Task: estimate the binary-encounter-Bethe (BEB) theory on Hartree-Fock orbitals with an ωB97M-V threshold result for gaseous BOF2 (name: difluorooxoboron) (remark: not checked against measurements).
Answer: total ionization cross section at an incident electron energy of 200 eV 4.01 Å², total ionization cross section at an incident electron energy of 500 eV 2.70 Å² and total ionization cross section at an incident electron energy of 1000 eV 1.73 Å²

Q: What does binary-encounter-Bethe (BEB) theory on Hartree-Fock orbitals with an ωB97M-V threshold give for gaseous HfF2Cl2 (name: dichlorodifluorohafnium) (remark: not checked against measurements; Hartree-Fock's electronic state may differ from DFT's)?
A: The total ionization cross section at an incident electron energy of 200 eV is 8.84 Å², the total ionization cross section at an incident electron energy of 500 eV is 5.44 Å² and the total ionization cross section at an incident electron energy of 1000 eV is 3.36 Å².

Q: What does binary-encounter-Bethe (BEB) theory on Hartree-Fock orbitals with an ωB97M-V threshold give for gaseous TaH2F3 (name: trifluorodihydridotantalum) (remark: not checked against measurements; Hartree-Fock's electronic state may differ from DFT's)?
A: The total ionization cross section at an incident electron energy of 200 eV is 6.34 Å², the total ionization cross section at an incident electron energy of 500 eV is 4.13 Å² and the total ionization cross section at an incident electron energy of 1000 eV is 2.62 Å².

Q: What does binary-encounter-Bethe (BEB) theory on Hartree-Fock orbitals with an ωB97M-V threshold give for gaseous WHF5 (name: pentafluorohydridotungsten) (remark: not checked against measurements; Hartree-Fock's electronic state may differ from DFT's)?
A: The total ionization cross section at an incident electron energy of 200 eV is 7.74 Å², the total ionization cross section at an incident electron energy of 500 eV is 5.24 Å² and the total ionization cross section at an incident electron energy of 1000 eV is 3.37 Å².

Q: What does binary-encounter-Bethe (BEB) theory on Hartree-Fock orbitals with an ωB97M-V threshold give for gaseous HNC (name: hydrogen isocyanide) (remark: not checked against measurements)?
A: The total ionization cross section at an incident electron energy of 200 eV is 2.94 Å², the total ionization cross section at an incident electron energy of 500 eV is 1.76 Å² and the total ionization cross section at an incident electron energy of 1000 eV is 1.08 Å².

Task: estimate the binary-encounter-Bethe (BEB) theory on Hartree-Fock orbitals with an ωB97M-V threshold result for gaseous [GaF3]2 (name: gallium trifluoride dimer) (remark: not checked against measurements; its ionization threshold is unsure).
Answer: total ionization cross section at an incident electron energy of 200 eV 9.59 Å², total ionization cross section at an incident electron energy of 500 eV 6.82 Å² and total ionization cross section at an incident electron energy of 1000 eV 4.53 Å²

Q: What does binary-encounter-Bethe (BEB) theory on Hartree-Fock orbitals with an ωB97M-V threshold give for gaseous SiMeF3 (name: trifluoro(methyl)silane) (remark: not checked against measurements)?
A: The total ionization cross section at an incident electron energy of 200 eV is 6.60 Å², the total ionization cross section at an incident electron energy of 500 eV is 4.25 Å² and the total ionization cross section at an incident electron energy of 1000 eV is 2.68 Å².

Task: estimate the binary-encounter-Bethe (BEB) theory on Hartree-Fock orbitals with an ωB97M-V threshold result for gaseous [AlF3]2 (name: aluminium trifluoride dimer) (remark: not checked against measurements; its ionization threshold is unsure).
Answer: total ionization cross section at an incident electron energy of 200 eV 8.49 Å², total ionization cross section at an incident electron energy of 500 eV 5.72 Å² and total ionization cross section at an incident electron energy of 1000 eV 3.67 Å²

Q: What does binary-encounter-Bethe (BEB) theory on Hartree-Fock orbitals with an ωB97M-V threshold give for gaseous TiHF3 (name: trifluorohydridotitanium) (remark: not checked against measurements; Hartree-Fock's electronic state may differ from DFT's)?
A: The total ionization cross section at an incident electron energy of 200 eV is 5.45 Å², the total ionization cross section at an incident electron energy of 500 eV is 3.65 Å² and the total ionization cross section at an incident electron energy of 1000 eV is 2.33 Å².

Task: estimate the binary-encounter-Bethe (BEB) theory on Hartree-Fock orbitals with an ωB97M-V threshold result for gaseous CrF5 (name: chromium pentafluoride) (remark: not checked against measurements; Hartree-Fock's electronic state may differ from DFT's).
Answer: total ionization cross section at an incident electron energy of 200 eV 7.01 Å², total ionization cross section at an incident electron energy of 500 eV 4.87 Å² and total ionization cross section at an incident electron energy of 1000 eV 3.17 Å²

Task: estimate the binary-encounter-Bethe (BEB) theory on Hartree-Fock orbitals with an ωB97M-V threshold result for gaseous ZrF2(OH)2 (name: difluorodihydroxozirconium) (remark: not checked against measurements; Hartree-Fock's electronic state may differ from DFT's).
Answer: total ionization cross section at an incident electron energy of 200 eV 7.85 Å², total ionization cross section at an incident electron energy of 500 eV 5.10 Å² and total ionization cross section at an incident electron energy of 1000 eV 3.22 Å²

Q: What does binary-encounter-Bethe (BEB) theory on Hartree-Fock orbitals with an ωB97M-V threshold give for gaseous SnCl3(OH) (name: trichloro(hydroxo)tin) (remark: not checked against measurements)?
A: The total ionization cross section at an incident electron energy of 200 eV is 10.2 Å², the total ionization cross section at an incident electron energy of 500 eV is 5.93 Å² and the total ionization cross section at an incident electron energy of 1000 eV is 3.58 Å².